Simulation summary

We ran r²SCAN on zinc sulfide (R3m) (under biaxial strain of +4.5% in the (0001) plane, other dimensions fixed) and found that its E_strain is 42.07 meV/atom and its mean in-plane normal stress in the tension-positive convention is 6.917 GPa.

We ran r²SCAN on strontium orthogermanate (Ama2) ((010) plane strained biaxially by -1%) and found that its E_strain is 0.980 meV/atom and its mean in-plane normal stress in the tension-positive convention is -1.010 GPa.